When Bi₃SbS₂Se₂Te₂ (#6) is calculated with HSE06+D3, the energy of mixing from Sb2SSeTe and Bi2SSeTe in the P21/m structure is 9.774 meV/atom.
We ran PET-OMat-S (machine-learned potential) on BiSbSSeTe (Pm) (remark: doubtful: it includes the strain energy of another functional's geometry) and found that its energy of mixing from Sb2SSeTe and Bi2SSeTe in the P21/m structure is -1.038 meV/atom.